{"formula": "*CH2CHCHCH2 → *CH2CHCHCH + *H over Ru(10-11)", "xc": "r²SCAN+rVV10//rev-vdW-DF2", "remark": "not checked against measurements", "reaction energy (each species adsorbed separately) [eV]": -0.40}
{"formula": "Si(100)-(2×1), with one H on each dimer atom", "case": "etch step (*Si)2(*SiH)SiF + HF(g) + HF(g) → (*Si)2SiF2 + *SiH2 + HF(g) (HF breaking the Si-Si dimer bond, with a second HF as the proton's relay), 1.18 nm² cell", "xc": "RPBE//r²SCAN+rVV10", "remark": "not checked against measurements; a better way to the gas may need less; other bonds change too; the product probably lies well above its usual form", "desorption energy of the gaseous product [eV]": 0.09}
{"formula": "non-crystalline In–Ga–Zn oxide with [In]:[Ga]:[Zn] = 3:1:2", "case": "O atom (bonded to 3 In and 1 Zn at 1.92 to 2.25 Å), defect-free, quenched sample 6", "xc": "r2SCAN", "remark": "such values missed their lab check; a learned potential made the glass", "quadrupole coupling C_Q of ¹⁷O [MHz]": -1.97, "field-gradient asymmetry η": 0.81}
{"formula": "S at the coincidence boundary between Mo (001) and TiN (001)", "case": "most stable site, one solute atom per 0.79 nm², matched at 8:9 surface cells, rotated by 45°, TiN strained by -0.7% and -0.7%", "xc": "r2SCAN", "remark": "an idealized interface, with no sites tried inside the TiN", "shortest S-Mo distance from the solute [Å]": 2.66, "shortest S-Ti distance from the solute [Å]": 2.66, "shortest S-N distance from the solute [Å]": 3.30, "Bader charge of the S solute [e]": -1.18, "Voronoi volume of the S solute [Å³]": 16.1}